Calculated properties

formula, case, functional, remark, result
α-cristobalite SiO2(101) slab with single (Q3) silanols at a coverage of 4.9 nm⁻², "C atom (in C10H26HfN3; bonded to 3 H and C; one of 5 alike) of the adsorbed product of the step O-Hf(NEt2)3* → O-Hf(NHEt)(NEt2)2* + CH2=CH2 (earlier: Hf(NEt2)4 binds at O-H and loses NEt2 as HNEt2), coverage 0.61 per nm²", HSE06 ΔSCF on r²SCAN+rVV10 geometries, not checked against measurements; the product may have lower forms, core-level C 1s binding-energy shift (relative to C bonded to 3 H and C in gaseous Hf(NEt2)4) -0.07 eV
(-111)-oriented monoclinic HfO2 after surface hydroxylation (2.3 × 10¹⁴ terminal and 2.3 × 10¹⁴ bridging OH groups/cm²), "C atom (in C8H21HfN2O; bonded to 3 H and C; one of 4 alike) of the adsorbed product of the step O-Hf(NEt2)3* + H2O → O-Hf(NEt2)2(OH)* + HNEt2 (earlier: Hf(NEt2)4 binds at O-H and loses NEt2 as HNEt2), coverage 0.76 per nm²", PBEsol ΔSCF on r²SCAN+rVV10 geometries, not checked against measurements; the product may have lower forms, core-level C 1s binding-energy shift (relative to C bonded to 3 H and C in gaseous Hf(NEt2)4) -0.30 eV
pristine α-Al2O3(0001), "C atom (bonded to 3 H and C; one of 2 alike) of intact adsorbed GaEt3, coverage 0.73 per nm²", r²SCAN ΔSCF on r²SCAN+rVV10 geometries, "not checked against measurements; at best metastable, as a reacted form is lower", C 1s chemical shift ΔE_b against C with 3 H and one C as neighbours in triethylgallium vapour -0.58 eV; initial-state part of the C 1s shift (relative to C bonded to 3 H and C in gaseous GaEt3) 0.33 eV; final-state (screening) part of the C 1s shift (relative to C bonded to 3 H and C in gaseous GaEt3) -0.91 eV
Ru(0001) surface with a 1/4 ML p(2×2) oxygen adlayer in hcp hollow sites, "C atom (bonded to 3 H and N; one of 3 alike) of intact adsorbed NMe3, coverage 0.99 per nm²", PBEsol ΔSCF on r²SCAN+rVV10 geometries, not checked against measurements, "core-level C 1s binding-energy shift (relative to C bonded to 3 H and N in gaseous NMe3, after adding the adsorbate-free surface's work function) -0.74 eV"
"bare Si(100), with buckled dimers (p(2×2))", "C atom (in C4F6, which has no bond to the surface; bonded to F and 2 C; one of 2 alike) of reacted octafluorocyclobutane (split into C4F6 (with no bond to the surface) and 2 × F (on Si)), coverage 0.85 per nm²", r²SCAN ΔSCF on r²SCAN+rVV10 geometries, "not checked against measurements; other products may be lower; less sure, as electrons probably drifted into a level that the hole pulls down", core-level C 1s binding-energy shift (relative to C bonded to 2 F and 2 C in gaseous C4F8) -3.55 eV; final-state (screening) part of the C 1s shift (relative to C bonded to 2 F and 2 C in gaseous C4F8) -1.65 eV
"Mo(110), with half a layer of O in threefold hollows (2×1)", "C atom (bonded to H, N and C; one of 2 alike) of intact adsorbed pyridine, coverage 0.89 per nm²", RPBE ΔSCF on r²SCAN+rVV10 geometries, not checked against measurements, "core-level C 1s binding-energy shift (relative to C bonded to H, N and C in gaseous pyridine, after adding the adsorbate-free surface's work function) -1.31 eV"
β-Si3N4(0001) surface with 6.0 NH2 and 6.0 NH groups per nm², "C atom (in C4H12NSi; bonded to 3 H and Si; one of 2 alike) of the adsorbed product of the step N-H* + SiMe2(NMe2)2 → N-SiMe2(NMe2)* + HNMe2, coverage 0.67 per nm²", r²SCAN ΔSCF on r²SCAN+rVV10 geometries, not checked against measurements; the product may have lower forms, "C 1s binding energy shift relative to C bonded to 3 H and one Si in gas-phase SiMe2(NMe2)2 -1.28 eV; C 1s XPS binding energy shift due to initial-state effects, relative to C attached to 3 H and Si in bis(dimethylamino)dimethylsilane (BDMADMS) vapor -0.30 eV; final-state screening contribution to the C 1s core-level shift vs C bound to 3 H and one Si in gaseous bis(dimethylamino)dimethylsilane -0.98 eV"